DFT results

Rb3MgMn2F9 in No. 164; r2SCAN+U shifted to the HSE06 gap; onset of direct absorption at 1 per μm 6.87 eV; calculated onset above band gap 0.96 eV; onset of direct absorption at 10 per μm 7.85 eV; direct absorption at 589 nm 0.00 per μm; efficiency of an ideal solar cell 0.5 μm thick by direct absorption 0.0 %
C6H15NO2 in No. 2; r2SCAN+rVV10 shifted to the HSE06 gap; onset of direct absorption at 1 per μm 6.98 eV; calculated onset above band gap 0.20 eV; onset of direct absorption at 10 per μm 7.76 eV; direct absorption at 589 nm 0.00 per μm; efficiency of an ideal solar cell 0.5 μm thick by direct absorption 0.0 %
LaI2F in R3m; r2SCAN+rVV10 shifted to the HSE06 gap; onset of direct absorption at 1 per μm 3.75 eV; calculated onset above band gap 0.04 eV; onset of direct absorption at 10 per μm 4.26 eV; direct absorption at 589 nm 0.00 per μm; efficiency of an ideal solar cell 0.5 μm thick by direct absorption 0.4 %
RbTlNiCl6 in No. 149; r2SCAN+U+rVV10 shifted to the HSE06 gap; onset of direct absorption at 1 per μm 3.80 eV; calculated onset above band gap 0.31 eV; onset of direct absorption at 10 per μm 4.07 eV; direct absorption at 589 nm 0.00 per μm; efficiency of an ideal solar cell 0.5 μm thick by direct absorption 0.4 %